{"formula": "Sr2PtO8H8", "sg": "P21/c, monoclinic", "xc": "hybrid DFT (HSE06)", "net moment [μB per atom]": 0.00}
{"formula": "PtScP", "sg": "Pnma, orthorhombic", "xc": "DFT (r2SCAN)", "net moment [μB per atom]": 0.00}
{"formula": "Sn2CdMgP4", "sg": "I-4, tetragonal", "xc": "r2SCAN+rVV10", "net moment [μB per atom]": 0.00}
{"formula": "SnW17Se36", "sg": "P-6m2", "xc": "r2SCAN+rVV10", "remark": "the magnetic order is undecided", "net moment [μB per atom]": 0.04}
{"formula": "In5Gd3O12", "sg": "Ia-3d, cubic", "xc": "BEEF-vdW", "remark": "the magnetic order is undecided", "net moment [μB per atom]": 1.05}
{"formula": "Ba(C2H2O4)(C2O4)·2H2O", "sg": "C2/c, monoclinic", "xc": "DFT (r2SCAN)", "net moment [μB per atom]": 0.00}
{"formula": "SrCu", "sg": "Pm-3m", "xc": "r2SCAN+rVV10", "net moment [μB per atom]": 0.00}
{"formula": "GaVTiN", "sg": "P63mc, hexagonal", "xc": "DFT (r2SCAN)", "net moment [μB per atom]": 0.00}
{"formula": "FeZnSi2O6", "sg": "C2/c, monoclinic", "xc": "r2SCAN+rVV10", "remark": "the magnetic order is undecided", "net moment [μB per atom]": 0.40}
{"formula": "AuTb2Sb4", "sg": "P-4m2, tetragonal", "xc": "r2SCAN+rVV10", "remark": "4f moments left out", "net moment [μB per atom]": 0.00}
{"formula": "AgTc2Zr3", "sg": "P4/mmm, tetragonal", "xc": "r2SCAN+rVV10", "net moment [μB per atom]": 0.00}
{"formula": "LaRh2Al3", "sg": "Cmcm", "xc": "DFT (r2SCAN)", "net moment [μB per atom]": 0.00}
{"formula": "CrSeI", "sg": "Pmmn", "xc": "r2SCAN+rVV10", "remark": "the magnetic order is undecided", "net moment [μB per atom]": 1.00}
{"formula": "Mg5O6H2", "sg": "R-3m, rhombohedral", "xc": "r2SCAN+rVV10", "net moment [μB per atom]": 0.00}
{"formula": "RbIO4", "sg": "I41/a", "xc": "hybrid DFT (HSE06)", "net moment [μB per atom]": 0.00}
{"formula": "V6TaBiSr4O22", "sg": "P1, triclinic", "xc": "DFT (r2SCAN)", "remark": "the magnetic order is undecided", "net moment [μB per atom]": 0.06}
{"formula": "inverse perovskite TlCa3N", "xc": "r2SCAN+rVV10", "net moment [μB per atom]": 0.00}
{"formula": "GaRh15Mn16Si16", "sg": "Cm, monoclinic", "xc": "DFT-PBEsol", "net moment [μB per atom]": 1.05}
{"formula": "Mg5TeS4", "sg": "I4/mmm", "xc": "DFT (r2SCAN)", "net moment [μB per atom]": 0.00}
{"formula": "Mo3InSe3", "sg": "P63/m, hexagonal", "xc": "r2SCAN+rVV10", "net moment [μB per atom]": 0.00}
{"formula": "cubic barium titanium oxide", "xc": "r2SCAN+rVV10", "net moment [μB per atom]": 0.00}
{"formula": "In3Sc10Te3", "sg": "P-62m, hexagonal", "xc": "DFT (r2SCAN)", "net moment [μB per atom]": 0.00}
{"formula": "Ti6MoRh5", "sg": "Cmmm", "xc": "DFT (r2SCAN)", "net moment [μB per atom]": 0.00}
{"formula": "NbSmSi", "sg": "P4/nmm, tetragonal", "xc": "DFT (r2SCAN)", "remark": "4f moments left out", "net moment [μB per atom]": 0.23}